Calculated properties

rev-vdW-DF2 predicts that CH2CHC on the Si/Ti-terminated C54 TiSi2(131) surface (a < b < c setting) has a shortest bond from adsorbate C to surface Si of 1.86 Å, a shortest bond from adsorbate C to surface Ti of 2.06 Å, a longest C-C bond length within the adsorbate of 1.42 Å and a longest C-H bond length within the adsorbate of 1.10 Å.

rev-vdW-DF2 predicts that C adsorbed on the Ni/Si-terminated NiSi(111) surface with 13.0 preadsorbed Si atoms per nm² (1.16 nm² of surface per periodic cell) (remark: the surface itself rearranges) has a shortest bond from adsorbate C to surface Si of 1.85 Å.

rev-vdW-DF2 gives CH3CH2C adsorbed on Mo/Si-terminated tetragonal MoSi2(110) a shortest bond from adsorbate C to surface Si of 1.86 Å, a shortest bond from adsorbate C to surface Mo of 2.55 Å, a longest C-C bond length within the adsorbate of 1.53 Å and a longest C-H bond length within the adsorbate of 1.11 Å.